crystal  space group  case  functional  shear stress based on instantaneous area at a shear strain γ of 21% [GPa]  shear stress based on instantaneous area at a shear strain γ of 24.5% [GPa]  shear stress based on instantaneous area at a shear strain γ of 28% [GPa]
VAl3  I4/mmm  D022 structure, in shear on (010) along [100], other stresses relaxed  PBEsol  22.8  23.5  23.0